Calculated properties

Calculations on the (11-20) surface of CuPt-ordered GaP0.5As0.5 (d_slab = 8.0 Å) with revPBE yield a CBM depth below vacuum of 3.82 eV.

With LDA, we obtain for a sheet of NbOSe (P63mc) (1 layer) an average DOS within approximately ±0.2 eV of the Fermi level of 1.181 states/eV per atom.